Calculated properties

AB-type thermal ALD of Mo on the Mo(111) surface (A = MoO₂(acac)2, B = H₂O), doses: 10 Pa for 2 s then 100 Pa for 10 s, with 5 s purges, acac: acetylacetonate by a mean-field microkinetic model on r2SCAN+rVV10//rev-vdW-DF2 (worse than guessing on published processes) (remark: this model missed its lab check; the precursor already loosens a ligand as it lands; the model has no sink for the precursor's carbon, so any that stays limits growth; a real surface may go on oxidising; saturation is unsure, as dense layers rebuild the surface; no growth of Mo, with solid MoO2 favoured; that may be false, as this functional puts deposition too far uphill) -> net Mo GPC at 300 °C 0.00 atoms/nm², net Mo GPC at 400 °C 0.00 atoms/nm²
amorphous In-Ga-O with In:Ga = 2:1, Ga atom (bonded to 5 O; 3.46 Å from the defect) at an O vacancy holding one H (charge -1; as H on metal; the missing O was bonded to 2 In and 2 Ga; nearest metals In at 1.9 Å, Ga at 1.9 Å, Ga at 2.1 Å, In at 2.6 Å and Ga at 3.5 Å) by DFT (r2SCAN) (remark: such values missed their lab check; a learned potential made the glass; metals trap two of the electrons, and in HSE06 such forms are almost never as stable as charge +1) -> nuclear quadrupole coupling constant C_Q of ⁷¹Ga -20.3 MHz, electric-field-gradient (EFG) asymmetry η 0.71
RhAl (Pm-3m), Re on Rh's site by optB86b-vdW on r2SCAN geometries (remark: not checked against measurements) -> Re impurity formation energy, referenced to bulk Re and bulk Rh 1.71 eV
Nb_4/1T-HfS₂ (monolayer), most stable cluster geometry obtained, surface reaction not included by DFT-PBEsol (remark: the same calculation in r2SCAN+rVV10 missed its lab check; rests on an intact structure that is metastable against reacting with the surface) -> energy released per atom when isolated adatoms aggregate into the cluster (positive if exothermic) 0.20 eV, energy per atom above the bulk-metal reference 1.72 eV, splitting energy into 2-atom + 2-atom adsorbed clusters 1.05 eV
gaseous IrO2(OH)2, name: dihydroxodioxoiridium by binary-encounter-Bethe (BEB) theory on G0W0 levels//ωB97X-D3(BJ) (remark: not checked against measurements) -> k_iz (Maxwellian, T_e = 2 eV) 1.6e-16 m³/s, k_iz (Maxwellian, T_e = 3 eV) 1.6e-15 m³/s, k_iz (Maxwellian, T_e = 5 eV) 1.2e-14 m³/s, k_iz (Maxwellian, T_e = 10 eV) 7e-14 m³/s
SiH(OCH₃)₃ + AlH₃ → SiH₂(OCH₃)₂ + AlH₂(CH₃O) (gas-phase ligand exchange) by transition-state theory with Eckart tunneling on r2SCAN-D4//ωB97X-D3(BJ) (remark: not checked against measurements; overstated, as the saddle lies below the reactants) -> log10 k at 100 °C (high-pressure limit, k in cm³ molecule⁻¹ s⁻¹) -9.4, log10 k at 200 °C (high-pressure limit, k in cm³ molecule⁻¹ s⁻¹) -9.7, log10 k at 300 °C (high-pressure limit, k in cm³ molecule⁻¹ s⁻¹) -10.3, log10 k at 400 °C (high-pressure limit, k in cm³ molecule⁻¹ s⁻¹) -10.8
the reaction Ir(C2H4)2(acac)* + O* → Ir(CH3C(O)CHC(CH2)O)(C2H4)2* + OH* on Ir(100), acac: acetylacetonate by RPBE//rev-vdW-DF2 -> activation energy relative to the separately adsorbed reactants 0.79 eV
reaction CH3OH* → CH3* + OH* on Ru(10-15) precovered with 2.2 tmm per nm², 1.35 nm² cell, tmm: trimethylenemethane by harmonic transition-state theory on RPBE//rev-vdW-DF2 (remark: the layer rearranges into a lower form than its reference; the layer has a lower arrangement that the search missed; counts from the reactant's rearranged layer; the search may have missed a lower arrangement of the layer) -> log10 of the forward rate coefficient in s⁻¹ at 200 °C -3.7, log10 of the forward rate coefficient in s⁻¹ at 300 °C -0.9, log10 of the forward rate coefficient in s⁻¹ at 400 °C 1.1
zincblende zinc monoselenide, Sn-for-Zn substitution, net magnetization 0 μB (q = +2), 1 μB (q = +1) by HISS (remark: such values missed their lab check) -> Franck–Condon shift d_FC in charge state +2, from the geometry of charge state +1 0.58 eV, Huang–Rhys factor in charge state +2, starting from the geometry of charge state +1 25, accepting-mode phonon energy ħΩ for charge state +2, along the +2/+1 configuration coordinate 23 meV, Franck–Condon shift d_FC in charge state +1, from the geometry of charge state +2 0.60 eV, Huang–Rhys factor in charge state +1, starting from the geometry of charge state +2 28, accepting-mode phonon energy ħΩ for charge state +1, along the +2/+1 configuration coordinate 21 meV
amorphous InGaZnO_x (In/Ga/Zn molar ratio 1/1/2), Zn atom (with a share of the trapped electrons; neighbours O at 1.96, 2.03 and 2.06 Å; nearest metal Zn at 2.50 Å; 1.63 Å from the defect) at an O vacancy (charge 0; the missing O was bonded to 1 In and 2 Zn; nearest metals Zn at 1.6 Å, Zn at 1.6 Å, In at 2.1 Å, Zn at 2.8 Å and In at 3.0 Å) by HSE06 on r2SCAN geometries (remark: such values missed their lab check; a learned potential made the glass) -> nuclear quadrupole coupling constant C_Q of ⁶⁷Zn 18.5 MHz, electric-field-gradient (EFG) asymmetry η 0.49
ZrO₂/SiO₂/Si(001), Si dangling bond (backed by three Si) (charge 0; spin moment 1 μB; 0.6 Å into the Si from the Si/SiO2 interface at the channel's upper face; nearest its centre are Si at 0.0 Å, Si at 2.3 Å and Si at 2.4 Å) in a stack by PBEsol on HSE06 geometries (remark: atoms' shifts narrowly missed their lab check; one small model of the interface) -> initial-state Si 2p XPS shift produced by the defect at a single atomic site 3.7 Å from its center 0.01 eV, initial-state Si 2p XPS shift produced by the defect at a single atomic site 3.8 Å from its center 0.01 eV, initial-state Si 2p XPS shift produced by the defect at a single atomic site 3.9 Å from its center 0.02 eV, initial-state O 1s XPS shift produced by the defect at a single atomic site 4.0 Å from its center 0.01 eV, mean initial-state Si 2p core-level shift (CLS) in binding energy due to the defect for 4 atoms at 4.1 Å from its centre 0.01 eV, initial-state O 1s XPS shift produced by the defect at a single atomic site 4.2 Å from its center 0.00 eV
amorphous Ga-Zn-O with Ga:Zn = 5:1, O atom (neighbours Ga at 1.82 Å (which has 4 O), Zn at 1.91 Å (4 O), Ga at 1.92 Å (5 O)), non-defective cell, melt-quench realization 4 by DFT (r2SCAN) (remark: not checked against measurements; a learned potential made the glass) -> initial-state O 1s core-level shift (CLS) from the mean O binding energy in the defect-free film -0.43 eV